tetragonal Mo2CoB2 [P4/mbm, No. 127] by r2SCAN → Mo-4d N(EF) per eV per Mo atom 0.56, Co-3d N(EF) per eV per Co atom 0.95, B-2p N(EF) per eV per B atom 0.055
tetragonal MgZr4Cu [P4/mmm, No. 123] by r2SCAN → first (lowest) plasmon energy 13.56 eV
NASICON-type sodium zirconium arsenate, at 300 K by r2SCAN → percentage of the inverse lifetime of heat-carrying phonons due to four-phonon collisions 19, percentage of κ_lat carried by phonon coherences 34
rhombohedral Sc4CoNi2Zn [R-3m, No. 166] by r2SCAN → Néel temperature 271 K, T_ord (mean field) 312 K, asymptotic Curie temperature 84 K, magnon band width 214 meV, maximum spin-wave velocity 62 km s⁻¹
cubic Y6Ag16Al7 [Fm-3m, No. 225] by r2SCAN → number of electrons outside the atoms per formula unit 0.02
tetragonal Mg2IrIn [P4/mmm, No. 123] by r2SCAN → magnitude of CQ(Ir) 378 MHz, Ir NQR frequency ν_NQR (highest line) 189 MHz
Rb5AuBr4 [I4/mmm], 197Au Mössbauer spectrum by r2SCAN+rVV10 → QS(Au) 0.00 mm/s, gold electric field gradient (Vzz) 0.03 ×10²¹ V/m², Au quadrupolar asymmetry parameter ηQ 0.00
tetragonal GdOAt [P4/nmm, No. 129] by r2SCAN+SOC → MCA constant -0.41 MJ/m³, magnetocrystalline anisotropy energy -0.19 meV per magnetic atom
tetragonal FePdPt4 [P4/mmm, No. 123] by r2SCAN → universal anisotropy 0.78
CeH2CP2O6 [C2/m], at 600 K by r2SCAN+U → phonon frequency below which 90% of the heat is carried for a grain size of 100 nm 611 cm-1
rhombohedral Sr4BiO6 [R-3c, No. 167] by r2SCAN → computed band gap 0.5 eV
orthorhombic CaPtP2O7 [Imma, No. 74] by r2SCAN → hole Fröhlich parameter αh 4.04, polaronic binding energy of a hole 230 meV
monoclinic Sn2TeSe6 [C2/m, No. 12], Se monovacancy, site 4i at 0.17 0 0.09 by DD-RSH-CAM (remark: further charges may be stable) → (2+/0) CTL above the VBM 0.37 eV, (2+/0) CTL below the CBM 0.26 eV
AcAuZn [P63/mmc], 197Au Mössbauer spectrum by r2SCAN → QS(Au) 3.86 mm/s, gold electric field gradient (Vzz) 36.4 ×10²¹ V/m², Au quadrupolar asymmetry parameter ηQ 0.00
trigonal CoRhTeO6 [P-31c, No. 163] by r2SCAN → magnetic Curie temperature 45 K, T_ord (mean field) 58 K, asymptotic Curie temperature 58 K, magnon band width 13 meV, spin wave stiffness parameter Dsw 50 meV Å², Aex 0.81 pJ/m
orthorhombic Sc2AuSe [Cmcm, No. 63] by r2SCAN → gold electric field gradient (Vzz) -24.5 ×10²¹ V/m², Au quadrupolar asymmetry parameter ηQ 0.73, magnitude of CQ(Au) 324 MHz, Au NQR frequency ν_NQR (highest line) 176 MHz
orthorhombic ScPtIn4 [Cmcm, No. 63] by r2SCAN → platinum electric field gradient (Vzz) 7.05 ×10²¹ V/m², Pt quadrupolar asymmetry parameter ηQ 0.06
tetragonal TiTa4Fe5 [P4/mmm, No. 123] by r2SCAN+SOC → Ti orbital moment for magnetization along [110] -0.025 μ_B
rhombohedral Ni3PdO6 [R3, No. 146] by r2SCAN+U → Ni RMS displacement per axis at 0 K 0.036 Å, Pd RMS displacement per axis at 0 K 0.028 Å, O RMS displacement per axis at 0 K 0.051 Å
tetragonal Ti2WFe [P4/mmm, No. 123] by r2SCAN → mean spins by Hirshfeld partitioning (Fe) 1.84 μB
tetragonal Y4Mg3Fe [P4/mmm, No. 123] by r2SCAN → net spin moment 0.0 μ_B/atom
orthorhombic ordered Hg0.5Zn0.5Se [Pna2_1, No. 33], mobile holes (h⁺) by HSE06+SOC → maximum power factor per unit relaxation time (PF/τ) for Seebeck magnitudes ≥ 100 μV/K at 600 K 15 ×10¹⁰ W/(m K² s)
cubic ordered V3Ge0.5Si0.5 [Pm-3, No. 200] by r2SCAN → first (lowest) plasmon energy 20.01 eV
MgNiPt2 [Cmmm] by r2SCAN+SOC → orbital moment of Ni for c-axis magnetisation 0.034 μ_B, orbital moment of Pt for c-axis magnetisation 0.043 μ_B, μ_orb of Ni (spins ∥ b) 0.047 μ_B, μ_orb of Pt (spins ∥ b) 0.041 μ_B
rhombohedral Sb8Te9 [R-3m, No. 166] by HSE06+SOC → S (undoped, 300 K) 51 μV/K, S (undoped, 600 K) 5 μV/K
monoclinic GePN3 [P2_1, No. 4] by r2SCAN → Ge RMS displacement per axis at 0 K 0.033 Å, P RMS displacement per axis at 0 K 0.037 Å, N RMS displacement per axis at 0 K 0.052 Å
monoclinic ZrCrFe [C2/m, No. 12] by r2SCAN+SOC → Zr orbital magnetic moment (spin quantization axis along [0.30 0 1]) -0.009 μ_B, Fe orbital magnetic moment (spin quantization axis along [0.30 0 1]) 0.045 μ_B, Zr orbital magnetic moment (spin quantization axis along [1 0 0.06]) -0.007 μ_B, Fe orbital magnetic moment (spin quantization axis along [1 0 0.06]) 0.046 μ_B
tetragonal Ta2FeIr9 [P4/mmm, No. 123] by r2SCAN+SOC → MCA constant -6.31 MJ/m³, magnetocrystalline anisotropy energy -6.9 meV per magnetic atom
Co2Ir [Cmcm] by r2SCAN → iridium electric field gradient (Vzz) -5.34 ×10²¹ V/m², Ir quadrupolar asymmetry parameter ηQ 0.87, magnitude of CQ(Ir) 105 MHz, Ir NQR frequency ν_NQR (highest line) 59.0 MHz
hexagonal SrZnSi [P6_3/mmc, No. 194], free carriers (electrons) by r2SCAN+SOC (remark: The undoped crystal's own electrons and holes change the coefficient by 10 μV/K or more up to 10²¹ per cm³ at 300 K, up to 10²¹ at 600 K and up to 10²¹ at 900 K, and the second set's often at heavier doping and lower temperature too. Those values hang on the overlap, and on giving electrons and holes the same relaxation time. r2SCAN can close a real gap. HSE06 gives these bands no gap) → maximum PF/τ at 300 K 1.5 ×10¹⁰ W/(m K² s)
orthorhombic CoNi14Ir [Amm2, No. 38] by r2SCAN+SOC → orbital moment per Ir atom (M ∥ a) 0.095 μ_B, orbital moment of Ir for c-axis magnetisation 0.096 μ_B
monoclinic Sr4RhPt [C2/c, No. 15] by r2SCAN → platinum electric field gradient (Vzz) 9.79 ×10²¹ V/m², Pt quadrupolar asymmetry parameter ηQ 0.20